Calculated properties

Formula; Symmetry; System; Method; Remark; CBM effective mass [m₀]; expt.
tetragonal AgCaTeF; #129; -; DFT (r2SCAN); -; 0.27; -
CaZn2As2; P-3m1; -; DFT (PBE); -; 0.19; -
zinc-blende AlP; F-43m; +2% uniaxial strain along [001]; DFT (PBEsol); -; 0.32; -
hexagonal Li3As; #194; -; DFT (PBEsol); -; 0.28; -
cubic Cs4ClF3; #221; -; DFT (PBEsol); -; 0.42; -
zinc-blende GaAs; F-43m; -; DFT (LDA); -; 0.03; electron mass = 0.068 m_e (Γ valley)
cubic Na2O; #225; at 10 gigapascals; mBJ; -; 0.54; -
tetragonal GeSiO4; #82; -; DFT (r2SCAN); -; 0.54; -
elpasolite AgCs2SbCl6; -; (111) biaxial strain, ε∥ = +3.6%, ε⊥ = 0; DFT (r2SCAN); -; 0.36; -
antifluorite Li2Te; #225; -; DFT (PBEsol); -; 0.34; -
rock-salt SrS; #225; sheared by +3% between the [001] and [110] axes; PBE+SOC; doubtful; 0.41; -
trigonal ZnBeS2; #156; +3% strain along [0001], no Poisson relaxation; DFT (r2SCAN); doubtful; 0.51; -
tetragonal rutile SnO2; -; at 6 gigapascals; DFT (PBE); -; 0.20; SnO2 (P42/mnm) at ambient pressure: electron mass = 0.3 m_e (density-of-states)
trigonal GaBP2; #156; -; WC; doubtful: the gap is so narrow that the bands may be inverted; 0.31; -
c-BP; -; sheared by +1.12% between the [110] and [001] axes; r²SCAN+D4; doubtful; 0.30; unstrained BP (zincblende, F-43m): electron mass = 0.67 m_e (300 K)
rock-salt CaS; #225; -; PBEsol+D3(BJ); -; 0.37; -